{"compound": "bare Cu(111)", "system": "ordered monolayer of the alkyne C12H5F17 (R-C≡CH → RCC* + ½ H2, R = 1H,1H,2H,2H-perfluorodecyl)", "method": "rev-vdW-DF2", "remark": "not checked against measurements; a small difference, which magnifies errors", "grafting energy per additional molecule between grafting densities of 2.60 and 3.04 nm⁻² (negative = favourable) [eV]": -1.6, "grafting energy per additional molecule between grafting densities of 3.04 and 3.64 nm⁻² (negative = favourable) [eV]": -1.2}
{"compound": "amorphous Al2O3 film surface with an areal OH density of 7.2/nm²", "system": "inhibitor layer of bis(dimethylamino)dimethylsilane (bound by SiMe2(NMe2)2 + H* → SiC4H12N* + C2H7N), 1.11 nm² of surface per supercell", "method": "rev-vdW-DF2//r2SCAN+rVV10", "remark": "r2SCAN+rVV10 missed its lab check on layers' densities and losses; one patch of a glass that a learned potential made; the slab has a lower form", "mean reaction energy of the molecules added between 0 and 0.9 per nm² [eV]": -1.22}
{"compound": "clean Mo(110) surface", "system": "inhibitor layer of phenol (bound by phenol → C6H5O* + ½ H2), 1.54 nm² of surface per supercell", "method": "rev-vdW-DF2//r2SCAN+rVV10", "remark": "r2SCAN+rVV10 missed its lab check on layers' densities and losses", "mean reaction energy of the molecules added between 0 and 0.7 per nm² [eV]": -3.04, "mean reaction energy of the molecules added between 0.7 and 1.3 per nm² [eV]": -3.04, "mean reaction energy of the molecules added between 1.3 and 2 per nm² [eV]": -3.61, "mean reaction energy of the molecules added between 2 and 2.6 per nm² [eV]": -2.71}
{"compound": "amorphous HfO2 film surface with an areal OH density of 6.7/nm²", "system": "inhibitor layer of chlorotrimethylsilane (bound by SiMe3Cl + H* → SiC3H9* + HCl), 1.19 nm² of surface per supercell", "method": "r2SCAN+rVV10", "remark": "this method missed its lab check on layers' densities and losses; one patch of a glass that a learned potential made", "mean reaction energy of the molecules added between 0 and 0.8 per nm² [eV]": -0.29, "mean reaction energy of the molecules added between 0.8 and 1.7 per nm² [eV]": -0.34, "mean reaction energy of the molecules added between 1.7 and 2.5 per nm² [eV]": -0.02, "mean reaction energy of the molecules added between 2.5 and 3.3 per nm² [eV]": 0.25}
{"compound": "bare W(110)", "system": "inhibitor layer of butyltrihydroxysilane (bound by Si(nBu)(OH)3 → SiC4H11O3* + ½ H2), 1.48 nm² cell", "method": "rev-vdW-DF2//r2SCAN+rVV10", "remark": "r2SCAN+rVV10 missed its lab check on layers' densities and losses; its electronic state is in doubt", "mean reaction energy of the molecules added between 4 and 4.7 per nm² [eV]": -2.51, "mean reaction energy of the molecules added between 4.7 and 5.4 per nm² [eV]": -1.31, "mean reaction energy of the molecules added between 5.4 and 6.1 per nm² [eV]": 1.42}
{"compound": "clean Ru(0001) surface", "system": "inhibitor layer of phenol (bound by phenol → C6H5O* + ½ H2), 1.57 nm² of surface per supercell", "method": "RPBE//r2SCAN+rVV10", "remark": "r2SCAN+rVV10 missed its lab check on layers' densities and losses", "mean reaction energy of the molecules added between 0 and 0.6 per nm² [eV]": -0.82, "mean reaction energy of the molecules added between 0.6 and 1.3 per nm² [eV]": -0.71, "mean reaction energy of the molecules added between 1.3 and 1.9 per nm² [eV]": -0.55, "mean reaction energy of the molecules added between 1.9 and 2.5 per nm² [eV]": 0.72, "mean reaction energy of the molecules added between 2.5 and 3.2 per nm² [eV]": 0.83}
{"compound": "α-quartz SiO2(0001) with a surface concentration of geminal silanols of 9.7 × 10¹⁴ cm⁻²", "system": "ordered monolayer of the silanetriol C4H12O3Si (O-H* + R-Si(OH)3 → O-Si(OH)2R* + H2O, R = butyl)", "method": "rev-vdW-DF2", "remark": "not checked against measurements; the silanes aren't cross-linked; a small difference, which magnifies errors; at one density or more, includes a rearrangement of the surface", "grafting energy per additional molecule between grafting densities of 3.25 and 4.87 nm⁻² (negative = favourable) [eV]": -0.8}
{"compound": "non-crystalline Si3N4 with 4.3 surface NH2 and 4.3 surface NH per square nanometer", "system": "inhibitor layer of hexafluoroacetylacetone (enol) (bound by Hhfac + NH2* → C5HO2F6* + NH3), 1.16 nm² of surface per supercell", "method": "ωB97M-V//r2SCAN+rVV10", "remark": "r2SCAN+rVV10 missed its lab check on layers' densities and losses; one patch of a glass that a learned potential made; the slab has a lower form", "mean reaction energy of the molecules added between 0 and 0.9 per nm² [eV]": -0.82, "mean reaction energy of the molecules added between 0.9 and 1.7 per nm² [eV]": -0.84, "mean reaction energy of the molecules added between 1.7 and 2.6 per nm² [eV]": 0.01}